PBEsol predicts that the band of the Mo-O stretch of O bonded to Mo and Zr (the lower in wavenumber of 2 such; one mode per cell) at the reacting site after the step MoO2Cl2 → MoO2Cl* + Cl* on adsorbate-free (-111) face of monoclinic-phase ZrO2 (slab model with a cell area of 1.3 nm²) (remark: such values missed their lab check in r2SCAN+rVV10; the product may have lower forms) has a harm. freq. of 827 cm⁻¹. HSE06 at r2SCAN's lattice predicts that B on Si's site next to B on Si's site in 4H-SiC [P63mc] (4H polytype, charge 0, C1 symmetry, local vibrational mode: the 2nd highest of 4, mostly of atoms other than the defect's B and B, in a phonon gap) (remark: its lab check passed, but had no case like this) has a harm. freq. of 722 cm⁻¹. rev-vdW-DF2 gives the band of the C-C stretch of CH2 bonded to C and Si (mixed with the C-C stretch of CH3 bonded to C; one mode per cell) at the reacting site after the step O-H* + Si(nPr)(OMe)3 → O-Si(nPr)(OMe)2* + MeOH on α-cristobalite SiO2(101) with 4.9 single silanols per nm² (1.6 nm² cell) (remark: such values missed their lab check in r2SCAN+rVV10; the product may have lower forms) a harm. freq. of 870 cm⁻¹. r2SCAN+rVV10 predicts that the band of the symmetric Ta-Cl stretch of Cl bonded to Ir and Ta (one mode per cell) at the reacting site after the step TaCl5 → TaCl4* + Cl* on bare Ir(111) (1.0 nm² cell) (remark: such values missed their lab check in r2SCAN+rVV10; the product may have lower forms) has a harm. freq. of 309 cm⁻¹. PBEsol predicts that the band of the antisymmetric Si-N stretch of N bonded to Hf and two Si (one mode per cell) at the reacting site before the step N-H* + N-Hf(NH2)3* → (N)2Hf(NH2)2* + NH3 (earlier: HfCl4 binds at N-H and loses Cl as HCl, then NH3 replaces the grafted group's Cl with NH2, releasing HCl (three times)) on β-Si3N4(0001) with 6.0 NH2 and 6.0 NH per nm² (1.5 nm² cell) (remark: such values missed their lab check in r2SCAN+rVV10) has a harm. freq. of 1028 cm⁻¹. RPBE gives the Al-N pair (Al_Ge–N_Ge) in diamond-cubic germanium [Fd-3m, cubic] (at the measured lattice, charge 0, C3v symmetry, local vibrational mode: the highest of 4, shared by the defect's N and Al) a harmonic mode frequency ω (64-site supercell, Brillouin zone sampled at one point) of 514 cm⁻¹. HSE06 at r2SCAN's lattice predicts that C on O's site next to La on Zr's site in HfZrO4 [Pc] (polar orthorhombic phase, Hf and Zr in alternate (001) planes, charge 0, at a 3-fold site of O, C1 symmetry, local vibrational mode: the only one, mainly a stretch of O-C) (remark: its lab check passed, but had no case like this) has a harm. freq. of 985 cm⁻¹. rev-vdW-DF2 predicts that the band of the bend of OH bonded to two Hf and Mo (the lower in wavenumber of 2 such; one mode per cell) at the reacting site before the step O-H* + O-MoO2Cl* → (O)2MoO2* + HCl (earlier: MoO2Cl2 binds at O-H and loses Cl as HCl) on hydroxylated monoclinic HfO2(001) slab carrying 7.6 bridging OH groups per square nanometer (slab model with a cell area of 1.1 nm²) (remark: such values missed their lab check in r2SCAN+rVV10; less sure, as it couples to atoms that were held) has a harm. freq. of 583 cm⁻¹. PBEsol at r2SCAN's lattice predicts that the H-H pair (H_i–H_i) in alpha-quartz germanium oxide [P3121, trigonal] (charge 0, C2 symmetry, local vibrational mode: the highest of 5, mainly a stretch of H-H) has a harm. freq. of 4175 cm⁻¹. r2SCAN predicts that interstitial H in CaF2 [Fm-3m] (charge +1, D2h symmetry, local vibrational mode: the 2nd highest of 3, a bend or wag of H across its bonds to F and F) has a harm. freq. of 1634 cm⁻¹ and a harmonic frequency with the defect's H replaced by D of 1162 cm⁻¹. r2SCAN+rVV10 predicts that the band of the bend of OH bonded to Ga (mixed with the bend of OH bonded to two Zn; one mode per cell) at the reacting site before the step O-H* + O-SiH3* → (O)2SiH2* + H2 (earlier: SiH3(NiPr2) binds at O-H and loses NiPr2 as HNiPr2) on a-InGaZnO4 surface at a coverage of 6.9 OH/nm² (slab model with a cell area of 1.2 nm²) (remark: such values missed their lab check in r2SCAN+rVV10; one small patch, and a learned potential made the glass) has a harm. freq. of 815 cm⁻¹. r2SCAN+rVV10 predicts that the band of the Hf-O stretch of O bonded to C and Hf (mixed with the O-C stretch of CH3 bonded to O; 2 modes per cell) at the reacting site after the step Si-H* + Hf(OMe)4 → Si-Hf(OMe)3* + MeOH on H-passivated Si(100)-2×1 surface made up of H–Si–Si–H dimers (slab model with a cell area of 1.2 nm²) (remark: the product may have lower forms) has an intensity-weighted band centre (harmonic) of 503 cm⁻¹ and a harmonic wavenumber ν̃ of the deuterated analogue (D instead of H) of 474 cm⁻¹.